Calculated properties

## Li2MnBr4 (Cmmm)
WC results
magnetic moment: 0.71 μB/atom

## Y<sub>2</sub>Co<sub>3</sub>RuSi<sub>4</sub> (#115)
AM05 results
magnetic moment: 0.02 μB/atom

## Co<sub>3</sub>Al (#225)
DFT (LDA) results
magnetic moment: 0.92 μB/atom

## Gd<sub>4</sub>BiSbO<sub>4</sub> (#59), 2 + 2 superlattice
SOGGA results
magnetic moment: 2.79 μB/atom

## Mn<sub>3</sub>Fe<sub>3</sub>Ge<sub>2</sub> (#47), 1 + 1 superlattice
DFT-PBEsol results
remark: doubtful
magnetic moment: 0.63 μB/atom

## PuSn2 (P6/mmm)
vdW-DF-cx results
magnetic moment: 1.93 μB/atom

## TiCrMo2C2N2 (P-3m1), 2 + 2 superlattice
r²SCAN-L results
magnetic moment: 0.11 μB/atom

## CaCoAuSiGe (#44), 1 + 1 superlattice
N12 results
magnetic moment: 0.20 μB/atom

## Ta<sub>3</sub>FeNi (#65), 1 + 1 superlattice
DFT-r2SCAN results
magnetic moment: 0.38 μB/atom

## Mn<sub>2</sub>FeIr<sub>2</sub>CoAlGa (#25), 1 + 1 superlattice
DFT (LDA) results
magnetic moment: 0.88 μB/atom

## HfVS<sub>4</sub> (#164)
r²SCAN+rVV10 results
magnetic moment: 0.17 μB/atom

## Gd<sub>2</sub>SbO<sub>2</sub> (#139)
DFT-HSE06 results
magnetic moment: 2.80 μB/atom

## CaFeRuNi<sub>3</sub> (#191), 1 + 1 superlattice
TPSS results
magnetic moment: 0.77 μB/atom

## CoPdNi2 (R-3m)
vdW-DF-cx results
magnetic moment: 0.80 μB/atom

## NaCuMnSe2 (P3m1)
DFT-HSE06 results
magnetic moment: 1.00 μB/atom

## MnCu<sub>2</sub>Ag<sub>2</sub>ZnAl<sub>2</sub> (#123), 2 + 2 superlattice
DFT-r2SCAN results
magnetic moment: 0.49 μB/atom